r2SCAN meta-GGA predicts that zinc-blende ZnSe (+0.5% uniaxial strain along [110]) has an average lattice thermal conductivity at 300 K of 18.35 W/m-K and a direction-averaged lattice contribution to the thermal conductivity at 300 K with every element isotopically pure of 19.49 W/m-K. In experiments on unstrained ZnSe (F-43m), the thermal conductivity is 0.19 W/(cm K) (300 K, lattice part).

r2SCAN meta-GGA predicts that IrGa2 (space group Fm-3m) (remark: without LO-TO splitting) has a highest-frequency Γ mode without LO–TO splitting of 187 cm-1.